DFT results

## Hf11Zr4C8 (space group P3m1, trigonal)
r²SCAN results
mass density: 10.83 g/cc
E_compound − E_competing phases: 43 meV atom⁻¹
cohesive energy: 7.48 eV atom⁻¹
electronic density of states at the Fermi level N(EF): 0.46 per eV per atom